DFT results

| formula | space group | case | functional | surface energy γ [J/m²] |
|---|---|---|---|---|
| Ge2NbOF7 | P21 | (10-2) surface | r2SCAN+rVV10 | 0.22 |
| PdBaGe | P213 | (100) surface | r2SCAN | 0.91 |